Computed values

When AlB3N4 (space group Pmm2) is calculated with PBEsol, the computed bandgap is 2.39 eV.
When D019 Cd3Mg is calculated with r2SCAN+SOC, the computed bandgap is 0.00 eV. When it is measured, the band gap is 0 eV (DO_19, a metal, no gap).